First-principles data

At the DFT-r2SCAN level, cubic Zn₆PtPdBa₂ (Fm3̄m, No. 225) shows a free-carrier plasma frequency of 2.81 eV, a root-mean-square Fermi velocity of 4.29 ×10⁵ m/s and a ρ0 × λ of 32.2 ×10⁻¹⁶ Ω m². At the DFT-r2SCAN level, monoclinic AuCu₆Si₂ (C2/m, No. 12) shows a free-carrier plasma frequency of 5.84 eV, a root-mean-square Fermi velocity of 8.37 ×10⁵ m/s, a ρ0 × λ of 12.5 ×10⁻¹⁶ Ω m², a minimum plasma frequency of 5.18 eV, a largest principal plasma frequency of 6.31 eV and a product of bulk resistivity and mean free path (ρ0λ) along the optimal axis of 10.7 ×10⁻¹⁶ Ω m². At the DFT-r2SCAN level, rhombohedral Ni₁₂BaP₆ (R3̄m, No. 166) shows a free-carrier plasma frequency of 2.24 eV, a root-mean-square Fermi velocity of 1.93 ×10⁵ m/s, a ρ0 × λ of 21.3 ×10⁻¹⁶ Ω m², a minimum plasma frequency of 2.13 eV, a largest principal plasma frequency of 2.30 eV and a product of bulk resistivity and mean free path (ρ0λ) along the optimal axis of 20.5 ×10⁻¹⁶ Ω m². At the DFT-r2SCAN level, Mg2Rh3Ge (P-3m1) shows a free-carrier plasma frequency of 4.62 eV, a root-mean-square Fermi velocity of 7.16 ×10⁵ m/s, a ρ0 × λ of 17.5 ×10⁻¹⁶ Ω m², a minimum plasma frequency of 3.88 eV, a largest principal plasma frequency of 4.95 eV and a product of bulk resistivity and mean free path (ρ0λ) along the optimal axis of 15.7 ×10⁻¹⁶ Ω m². According to DFT-r2SCAN, MgTiAu4 (P4/mmm) has a free-carrier plasma frequency of 3.70 eV, a root-mean-square Fermi velocity of 4.78 ×10⁵ m/s, a ρ0 × λ of 18.2 ×10⁻¹⁶ Ω m², a minimum plasma frequency of 3.44 eV, a largest principal plasma frequency of 3.82 eV and a product of bulk resistivity and mean free path (ρ0λ) along the optimal axis of 17.7 ×10⁻¹⁶ Ω m². According to DFT-r2SCAN, tetragonal Zn₁₁Y (I4₁/amd, No. 141) has a free-carrier plasma frequency of 3.94 eV, a root-mean-square Fermi velocity of 6.45 ×10⁵ m/s, a ρ0 × λ of 22.1 ×10⁻¹⁶ Ω m², a minimum plasma frequency of 3.64 eV, a largest principal plasma frequency of 4.49 eV and a product of bulk resistivity and mean free path (ρ0λ) along the optimal axis of 18.0 ×10⁻¹⁶ Ω m². According to r2SCAN+rVV10, rhombohedral Pd₃NiSb₁₂ (R3̄, No. 148) has a free-carrier plasma frequency of 3.57 eV, a root-mean-square Fermi velocity of 4.71 ×10⁵ m/s, a ρ0 × λ of 19.5 ×10⁻¹⁶ Ω m², a minimum plasma frequency of 3.48 eV, a largest principal plasma frequency of 3.62 eV and a product of bulk resistivity and mean free path (ρ0λ) along the optimal axis of 19.2 ×10⁻¹⁶ Ω m². According to DFT-r2SCAN, LaMn2C2 (Fddd) has a free-carrier plasma frequency of 2.07 eV, a root-mean-square Fermi velocity of 2.13 ×10⁵ m/s, a ρ0 × λ of 26.4 ×10⁻¹⁶ Ω m², a minimum plasma frequency of 1.87 eV, a largest principal plasma frequency of 2.19 eV and a product of bulk resistivity and mean free path (ρ0λ) along the optimal axis of 23.6 ×10⁻¹⁶ Ω m². At the DFT-r2SCAN level, cubic FeNi₃Te₄ (P4̄3m, No. 215) shows a free-carrier plasma frequency of 2.20 eV, a root-mean-square Fermi velocity of 2.63 ×10⁵ m/s and a ρ0 × λ of 29.3 ×10⁻¹⁶ Ω m². At the DFT-r2SCAN level, tetragonal LaCa₄S₅ (I4/mmm, No. 139) shows a free-carrier plasma frequency of 2.51 eV, a root-mean-square Fermi velocity of 6.05 ×10⁵ m/s, a ρ0 × λ of 49.2 ×10⁻¹⁶ Ω m², a minimum plasma frequency of 0.73 eV, a largest principal plasma frequency of 3.03 eV and a product of bulk resistivity and mean free path (ρ0λ) along the optimal axis of 34.2 ×10⁻¹⁶ Ω m². According to DFT-r2SCAN, tetragonal Al₄Rh₂Co (P4/mmm, No. 123) has a free-carrier plasma frequency of 4.70 eV, a root-mean-square Fermi velocity of 5.63 ×10⁵ m/s, a ρ0 × λ of 13.4 ×10⁻¹⁶ Ω m², a minimum plasma frequency of 3.76 eV, a largest principal plasma frequency of 5.11 eV and a product of bulk resistivity and mean free path (ρ0λ) along the optimal axis of 11.8 ×10⁻¹⁶ Ω m². At the r2SCAN+rVV10 level, orthorhombic SrSb₂ (Pnma, No. 62) shows a free-carrier plasma frequency of 1.07 eV, a root-mean-square Fermi velocity of 3.33 ×10⁵ m/s, a ρ0 × λ of 153 ×10⁻¹⁶ Ω m², a minimum plasma frequency of 0.73 eV, a largest principal plasma frequency of 1.45 eV and a product of bulk resistivity and mean free path (ρ0λ) along the optimal axis of 94.2 ×10⁻¹⁶ Ω m². At the DFT-r2SCAN level, hexagonal Zn₂Ca (P6₃/mmc, No. 194) shows a free-carrier plasma frequency of 4.69 eV, a root-mean-square Fermi velocity of 6.36 ×10⁵ m/s, a ρ0 × λ of 14.9 ×10⁻¹⁶ Ω m², a minimum plasma frequency of 4.68 eV, a largest principal plasma frequency of 4.70 eV and a product of bulk resistivity and mean free path (ρ0λ) along the optimal axis of 14.1 ×10⁻¹⁶ Ω m². According to DFT-r2SCAN, Zr2Cu2Si3 (Cmcm) has a free-carrier plasma frequency of 2.63 eV, a root-mean-square Fermi velocity of 3.69 ×10⁵ m/s, a ρ0 × λ of 29.6 ×10⁻¹⁶ Ω m², a minimum plasma frequency of 2.18 eV, a largest principal plasma frequency of 2.83 eV and a product of bulk resistivity and mean free path (ρ0λ) along the optimal axis of 25.1 ×10⁻¹⁶ Ω m². At the DFT-r2SCAN level, orthorhombic In₅Co₂La (Immm, No. 71) shows a free-carrier plasma frequency of 2.31 eV, a root-mean-square Fermi velocity of 3.17 ×10⁵ m/s, a ρ0 × λ of 32.2 ×10⁻¹⁶ Ω m², a minimum plasma frequency of 1.86 eV, a largest principal plasma frequency of 2.57 eV and a product of bulk resistivity and mean free path (ρ0λ) along the optimal axis of 28.1 ×10⁻¹⁶ Ω m². According to DFT-r2SCAN, tetragonal PdRh₅Fe₂ (I4/mmm, No. 139) has a free-carrier plasma frequency of 5.55 eV, a root-mean-square Fermi velocity of 4.74 ×10⁵ m/s, a ρ0 × λ of 8.17 ×10⁻¹⁶ Ω m², a minimum plasma frequency of 5.37 eV, a largest principal plasma frequency of 5.64 eV and a product of bulk resistivity and mean free path (ρ0λ) along the optimal axis of 8.01 ×10⁻¹⁶ Ω m².